Relaxed structures from a DFT study of the reaction AlH(CH3)2* → Al(CH3)2* + H* on Al-terminated Al3Ta(110) precovered with 5.7 I per nm²

They can include metastable forms and reference structures, such as a clean host or a free molecule. Learned potentials proposed many of the starting structures, and made any amorphous part.

A slab (Al66I8Ta18), relaxed in rev-vdW-DF2 with the first 48 atoms held:
92
Lattice="10.8783 0 0 -2.7196 12.8247 0 0 0 27.5" pbc="T T F"
Al 1.36 2.138 6
Al 4.079 2.138 6
Al 6.799 2.138 6
Al 9.518 2.138 6
Al -1.36 6.412 6
Al 1.36 6.412 6
Al 4.079 6.412 6
Al 6.799 6.412 6
Al -1.36 10.687 6
Al 1.36 10.687 6
Al 4.079 10.687 6
Al 6.799 10.687 6
Al 0 0 7.36
Ta 2.72 0 7.36
Al 5.439 0 7.36
Ta 8.159 0 7.36
Ta 0 4.275 7.36
Al 2.72 4.275 7.36
Ta 5.439 4.275 7.36
Al 8.159 4.275 7.36
Al 0 8.55 7.36
Ta 2.72 8.55 7.36
Al 5.439 8.55 7.36
Ta 8.159 8.55 7.36
Al 1.36 2.138 8.72
Al 4.079 2.138 8.72
Al 6.799 2.138 8.72
Al 9.518 2.138 8.72
Al -1.36 6.412 8.72
Al 1.36 6.412 8.72
Al 4.079 6.412 8.72
Al 6.799 6.412 8.72
Al -1.36 10.687 8.72
Al 1.36 10.687 8.72
Al 4.079 10.687 8.72
Al 6.799 10.687 8.72
Ta 0 0 10.079
Al 2.72 0 10.079
Ta 5.439 0 10.079
Al 8.159 0 10.079
Al 0 4.275 10.079
Ta 2.72 4.275 10.079
Al 5.439 4.275 10.079
Ta 8.159 4.275 10.079
Ta 0 8.55 10.079
Al 2.72 8.55 10.079
Ta 5.439 8.55 10.079
Al 8.159 8.55 10.079
Al 4.083 2.136 11.412
Al 6.801 2.126 11.412
Al 9.523 2.118 11.405
Al 1.348 6.416 11.424
Al 4.071 6.408 11.414
Al 6.799 6.407 11.414
Al 9.515 6.414 11.424
Al 1.368 10.696 11.421
Al 6.791 10.685 11.419
Al 1.357 2.137 11.464
Al -1.357 10.691 11.459
Al 4.084 10.693 11.452
Ta 2.734 0.008 12.713
Ta -0.012 4.297 12.726
Ta 5.433 4.306 12.728
Ta 8.154 8.539 12.706
Ta 2.714 8.564 12.725
Al 5.43 8.533 12.947
Ta 5.448 12.797 12.887
Al 5.436 0.002 12.972
Al 2.708 4.277 13.001
Al 8.146 4.32 12.96
Al -2.683 12.812 13.015
Al -0.009 8.576 13.063
Al 9.614 2.264 14.018
Al 4.003 2.103 14.092
Al 6.729 2.229 14.104
Al -1.35 6.424 14.142
Al 1.334 6.404 14.136
Al 4.081 6.433 14.128
Al 6.791 6.451 14.135
Al 6.851 10.586 14.121
Al 1.316 10.716 14.116
Al -1.353 10.698 14.244
Al 1.369 2.137 14.264
Al 4.056 10.591 14.266
I 8.461 0.757 15.905
I 5.775 9.691 16.423
I 5.15 2.614 16.459
I 8.169 6.026 16.521
I 2.724 6.349 16.527
I 2.376 11.316 16.478
I 1.174 2.274 16.848
I -1.399 10.65 16.832
